DFT results

At the r2SCAN+rVV10 level, an isolated Ga adatom on NH-terminated TiN(111) (1 ML NH on the sites of the next N layer) (remark: an idealized termination) shows a shortest distance to an N atom at the transition state of the lowest-barrier hop of 2.24 Å, a Δz from the clean surface's topmost atom, at the saddle point of the hop with the lowest activation energy of 0.53 Å, a net atomic charge from Bader analysis at the saddle of the easiest hop of 0.57 e and a size of the adatom's Hirshfeld spin moment at the activated state of the easiest hop of 0.00 μB. At the r2SCAN level, a Ga atom (bonded to 5 O; 2.34 Å from the defect) at interstitial H (charge +1; as a hydroxyl; nearest metals Ga at 2.3 Å, Ga at 2.5 Å, Ga at 2.7 Å, In at 2.9 Å and In at 3.1 Å) in amorphous In-Ga oxide (In:Ga = 1:5) (remark: such values missed their lab check; a learned potential made the glass) shows a ⁷¹Ga quadrupole coupling C_Q (eQV_zz/h) of -11.6 MHz and a ηQ of 0.85. According to PBEsol ΔSCF on r2SCAN+rVV10 geometries, a Zn atom (in C2H5Zn; bonded to C, and to 3 F of the surface) of reacted ZnEt2 (split into C2H5Zn (on F) and C2H5 (on Al)) on AlN(0001) with 3/4 ML of F (1 ML = one per top-layer Al atom) (1.00 nm⁻² coverage) (remark: not checked against measurements; the slab has an unscreened polarization field; other products may be lower) has a Zn 2p3/2 BE shift referenced to Zn bonded to 2 C in the free diethylzinc molecule of -0.54 eV. According to r2SCAN+rVV10//rev-vdW-DF2, Al(C2H5)3 adsorbed on Al-terminated Al3Ta(110) precovered with 5.0 I per nm² (1.4 nm² cell) (remark: the same calculation in rev-vdW-DF2 missed its lab check on clean surfaces; an adsorbed state may be short-lived; it may split as it lands; it binds differently on the clean surface) has a ΔE_ads relative to the clean surface (positive = weaker adsorption) of 0.90 eV. At the r2SCAN ΔSCF on r2SCAN+rVV10 geometries level, an F atom (in F6Mo; bonded to Mo; one of 4 alike) of reacted MoF6 (split into F5MoO (with O from the slab, on Ga) and F (on Ga)) on (010) β-Ga2O3 hydroxylated to 5.8 bridging and 5.8 terminal OH/nm² (0.73 nm⁻² coverage) (remark: its lab check passed, but had no case like this; other products may be lower) shows a F 1s BE (vs. E_vac of the adsorbate-free surface, one-point calibration to experiment) of 689.72 eV. According to r2SCAN, an O atom (bonded to 1 In and 2 Ga; to 2 In and 2 Ga without the defect; 3.40 Å from the defect) at an O vacancy (charge +2; the missing O was bonded to 3 Ga; nearest metals Ga at 2.4 Å, Ga at 2.7 Å, Ga at 2.9 Å, Ga at 3.3 Å and Ga at 3.5 Å) in amorphous mixed oxide of indium, gallium and zinc in the atomic proportions 1:4:1 (remark: such values missed their lab check; a learned potential made the glass) has a ¹⁷O quadrupole coupling constant (C_Q) of 4.59 MHz and a ηQ of 0.54. At the PBEsol on r2SCAN geometries level, Bi migration by the vacancy mechanism in Mo2C (Pbcn) (on Mo's site, paired with a vacancy of Mo, axes a < c < b, rich limits set by the pure elements or spontaneous vacancies, ignoring other compounds) (remark: the same calculation in r2SCAN missed its lab check; diffusion in real samples may be far faster) shows a Mo-rich activation energy for diffusion via equilibrium vacancies of 5.05 eV and a C-rich activation energy for diffusion via equilibrium vacancies of 4.74 eV. According to DD-r2SCAN, Ga on Si's site next to interstitial Ni in diamond cubic Si (Fd-3m) (net spin 1 μB at charge 0 and 0 μB at charge -1) (remark: such values missed their lab check) has a full width at half maximum of the emission band at 0 K for electron capture at charge 0 of 0.09 eV and an emission linewidth at 0 K for hole capture by the -1 charge state of 0.09 eV.